DFT (r2SCAN) gives Cu₃Sc₂Si in P6₃/mmc, #194 a bulk elastic modulus of 125 GPa.
DFT (r2SCAN) predicts that AlSiSe in R3̄m, #166 has a bulk elastic modulus of 28 GPa.
DFT (r2SCAN) gives CdNaKO₂ in C2/m, #12 a bulk elastic modulus of 38 GPa.
r2SCAN+rVV10 predicts that ZnBaS₂ in Pnma, #62 has a bulk elastic modulus of 56 GPa.
r2SCAN+U+rVV10 gives MoZrO₄ in I4₁/amd, #141 a bulk elastic modulus of 276 GPa.
DFT (r2SCAN) gives Co₁₃Fe₂ in P1̄, #2 a bulk elastic modulus of 206 GPa.
DFT (r2SCAN) predicts that Al₅As₃Se₃ in Cm, #8 has a bulk elastic modulus of 53 GPa.
r2SCAN+rVV10 predicts that TiZn₇Mg₂₄Te₃₂ in P4̄3m, #215 has a bulk elastic modulus of 41 GPa.
r2SCAN+rVV10 gives Mg4Hg11MnSe16 in I-42m a bulk elastic modulus of 52 GPa.
DFT (r2SCAN) predicts that AuPd₆Zr in P4/mmm, #123 has a bulk elastic modulus of 179 GPa.
DFT (r2SCAN) predicts that MgZnGa in C2/m has a bulk elastic modulus of 65 GPa.
r2SCAN+U gives FeCu₁₆Sr₇O₂₄ in Cm, #8 a bulk elastic modulus of 100 GPa.
r2SCAN+rVV10 predicts that Pb₄Sb₂Te₇ in R3̄m, #166 has a bulk elastic modulus of 37 GPa.
r2SCAN+rVV10 gives Li4Ge5O12 in P-1 a bulk elastic modulus of 93 GPa.
DFT (r2SCAN) gives Ir₂MgO₆ in P4₂/mnm, #136 a bulk elastic modulus of 227 GPa.
Experimentally, AgSbTe2 (Fm-3m) has a bulk modulus of 45 GPa. r2SCAN+rVV10 gives AgSbTe₂ in P4/mmm, #123 a bulk elastic modulus of 60 GPa.